Simulation summary

MnPtNi4 [Cmmm, orthorhombic], -0.75% uniaxial strain along [100]
functional: r2SCAN+rVV10
total magnetic moment per atom: 1.17 μB per atom

NbCo2Ni [P4/mmm, tetragonal]
functional: r2SCAN+rVV10
total magnetic moment per atom: 0.22 μB per atom

Ta2Nb2Fe [I4/mmm]
functional: DFT-LDA
total magnetic moment per atom: 0.08 μB per atom

CuGeF6 [P-1, triclinic], -1.5% biaxial strain in the (001) plane, other dimensions held
functional: r2SCAN+rVV10
total magnetic moment per atom: 0.12 μB per atom

L12 FeCu3
functional: WC
remark: not the ground state
total magnetic moment per atom: 0.66 μB per atom

MnSeF [P3m1, trigonal]
functional: MS-PBEl
total magnetic moment per atom: 1.33 μB per atom

K2FeGeTe4 [I-42m, tetragonal], -0.5% uniaxial strain along [001]
functional: r2SCAN meta-GGA
total magnetic moment per atom: 0.50 μB per atom

FeTaTeSe2 [Pm, monoclinic]
functional: r2SCAN+D3(BJ)+SOC
remark: not the ground state
total magnetic moment per atom: 0.59 μB per atom

FeCuN [P4/nmm, tetragonal], at 12 GPa
functional: r2SCAN-L
total magnetic moment per atom: 0.67 μB per atom

YLuCo2C2 [Fmmm, orthorhombic]
functional: BEEF-vdW
total magnetic moment per atom: 0.15 μB per atom

Fe3PdO [Pm-3m, cubic], on the lattice of Fe3PdN
functional: DFT (PBEsol)
total magnetic moment per atom: 1.56 μB per atom

Ni3In [P63/mmc], -0.8% uniaxial strain along [1-100]
functional: r2SCAN+rVV10
total magnetic moment per atom: 0.21 μB per atom

InCrO2 [R-3m, rhombohedral]
functional: HSE06 hybrid DFT
total magnetic moment per atom: 0.75 μB per atom

Mn2CdHgS3Se [Pm, monoclinic], on the lattice of Zn2CdHgS3Se
functional: DFT (PBEsol)
total magnetic moment per atom: 1.25 μB per atom

MnCo5Ni2 [I4/mmm], on the lattice of MnCo5Pt2
functional: MS-B86bl
total magnetic moment per atom: 1.78 μB per atom

Sr2RuCdO6 [C2/m, monoclinic]
functional: AM05
total magnetic moment per atom: 0.20 μB per atom